First-principles data

| compound | case | theory | work function [eV] |
|---|---|---|---|
| tetragonal palladous oxide | (201) surface | r2SCAN | 5.19 |